TaRuRhGe (I-4m2) / r²SCAN / states at the Fermi level 0.21 per eV per atom
Sr3Pd2Al4 (C2/m) / r²SCAN / absorption of a small sphere in water (400 to 700 nm) 30 μm²/μm³ / absorption of a small sphere in water (700 to 1350 nm) 5.1 μm²/μm³
Tl2Fe3S4 (Ibam) / r²SCAN / energy above hull 0.0 meV/atom / cohesive energy 3.88 eV/atom / density 6.02 g/cm³ / formation energy with spin-orbit coupling -0.512 eV/atom [observed: density 6.15 g/cm³ (Cs2Mn3S4 type, X-ray density, X-ray diffraction)]
Ag5Si2S7 (Cc) / r²SCAN / elastic constant (C44) 10.4 GPa / elastic constant (C55) 12.3 GPa / elastic constant (C66) 6.3 GPa / elastic constant (C15) 8.1 GPa / elastic constant (C25) 4.2 GPa / elastic constant (C35) 8.3 GPa
KAuThSe3 (Cmcm) / r²SCAN+rVV10 / field gradient Vzz (K) 0.188 ×10²¹ V/m² / field gradient's asymmetry (K) 0.71 / quadrupole coupling size (K) 0.274 MHz / highest NQR line (K) 0.148 MHz / field gradient Vzz (Th) 11.7 ×10²¹ V/m² / field gradient's asymmetry (Th) 0.44
CoPdSe4 (P2/m) / r²SCAN+rVV10 / bulk modulus 68 GPa
FrNi(SeO4)2 (P-1) / r²SCAN+U / formation energy -1.0 eV per atom
Ta2VTe6 (C2/m) / r²SCAN+rVV10 / quadrupole coupling size (V) 3.12 MHz / highest NQR line (V) 0.617 MHz
Ni5Cu2Zn4 (P-1) / r²SCAN / states at the Fermi level 0.57 per eV per atom
Sc8Ge3SbTe4 (R-3m) / r²SCAN / bulk modulus 71 GPa
Ca2Ni3PtSn4 (P-4m2) / r²SCAN / mean Bader basin volume (Ca) 14.4 Å³ / mean Bader basin volume (Ni) 17.8 Å³ / mean Bader basin volume (Pt) 25.7 Å³ / mean Bader basin volume (Sn) 23.7 Å³
ScZrAu2 (P4/mmm) / r²SCAN / quadrupole coupling size (Zr) 14.4 MHz / highest NQR line (Zr) 4.31 MHz
Bi2CuO4 (I4cm) / r²SCAN+U / net magnetic moment 0.0 μB per atom
Ca3Ni2Ge8 (Cmmm) / r²SCAN / interband ε2 (3 eV) 14 / interband ε2 (5 eV) 8.2
Nb3V2Rh (Cmmm) / r²SCAN / reflectance (450 nm) 57 % / reflectance (550 nm) 60 % / reflectance (633 nm) 64 % / reflectance (650 nm) 65 %
Rb2OsCl5F (I4mm) / r²SCAN+rVV10 / mean electron effective mass 31.00 electron masses
HoMnTeO6 (C2/c) / HSE (remark: 4f levels left out) / calculated least direct gap 3.20 eV / calculated band gap with spin-orbit coupling 3.18 eV
Mg4Pd2CuAu (R-3m) / r²SCAN / quadrupole coupling size (Cu) 1.06 MHz / highest NQR line (Cu) 0.529 MHz
SrMg3SiN4 (I41/a) / r²SCAN+SOC / valence spin splitting 0.00 meV / valence spin splitting coefficient α 0.00 eV Å / conduction spin splitting 0.00 meV / conduction spin splitting coefficient α 0.00 eV Å
C8H22MnSi2 (P-1) / r²SCAN+rVV10 / volume 9 Å³ per atom
Rb4MgU3O12 (Im-3m) / r²SCAN / electrons per atom (filled shells, O 2p) 4.7 / band centre from the valence band top (filled shells, O 2p) -1.71 eV
MgSc2I6 (C2/m) / r²SCAN+rVV10 / electrons per atom (filled shells, Sc 3d) 1.9 / band centre from the valence band top (filled shells, Sc 3d) -2.50 eV / electrons per atom (filled shells, I 5p) 5.4 / band centre from the valence band top (filled shells, I 5p) -4.20 eV
Rb6Zn4Sn5S17 (I-4m2) / r²SCAN+rVV10 / field gradient Vzz (Zn) 1.58 ×10²¹ V/m² / field gradient's asymmetry (Zn) 0.43 / quadrupole coupling size (Zn) 4.65 MHz / highest NQR line (Zn) 1.35 MHz
Ba2MgZrSe5 (Cmc21) / r²SCAN+SOC / valence spin splitting 5 meV / valence spin splitting coefficient α 0.17 eV Å / conduction spin splitting 0.00 meV
Cs2PdPoO6 (P-3m1) / r²SCAN / distance to the next valence band 0.00 eV
Y3Sc7 (C2/m) / r²SCAN / mean Bader charge (Y) 0.54 e / mean Bader charge (Sc) -0.20 e
Bi2NiO6 (Pnnm) / r²SCAN+U / mean spins with what they induce (Ni) 2 μB
ScIr2Ga3 (Cmcm) / r²SCAN / electrons per atom (filled shells, Ga 4p) 2.2 / band centre from the Fermi level (filled shells, Ga 4p) -4.15 eV
Ba3MgRuIrO9 (P-3m1), recoil-free γ-ray resonance absorption by ruthenium-99 / r²SCAN / isomer shift against Ru metal (Ru) 0.03 mm/s / quadrupole coupling (Ru) -0.07 mm/s / field gradient Vzz (Ru) -0.86 ×10²¹ V/m² / field gradient's asymmetry (Ru) 0.42
La3Rh4Sn4 (I-43m) / r²SCAN / mean Bader charge (La) 1.39 e / mean Bader charge (Rh) -0.90 e / mean Bader charge (Sn) -0.14 e
Ce2PuO4Te (P4/mmm) / r²SCAN+U / magnetisation 0.48 T / spin polarisation at Fermi level 100 %
IrS4 (P21/c) / r²SCAN+rVV10 / plasma frequency 2.62 eV / rms Fermi velocity 3.26 ×10⁵ m/s / resistivity times mean free path 25.0 ×10⁻¹⁶ Ω m² / lowest plasma frequency 1.36 eV / highest plasma frequency 3.51 eV / resistivity times mean free path along best axis 14.4 ×10⁻¹⁶ Ω m²